{"compound": "4H-SiC(000-1) with all other sites capped by H", "system": "reaction C2H2(g) → C2H2* (addition to dangling bonds; one C atom bonds to the bare site) at a bare C atom, neighbouring C site occupied by H, cell area 0.98 nm²", "method": "r2SCAN+rVV10", "new C-C bond length in the product [Å]": 1.51}
{"compound": "otherwise H-covered diamond(111)", "system": "reaction C2H4(g) → C2H4* (addition to dangling bonds; one C atom bonds to each site) at two neighbouring top atoms (bare C and bare C), 0.88 nm² cell", "method": "r2SCAN+rVV10", "d_C–C in the final state (FS), shorter of two bonds formed [Å]": 1.56, "bond length r(C–C) in the reaction product (longer of two bonds created) [Å]": 1.56}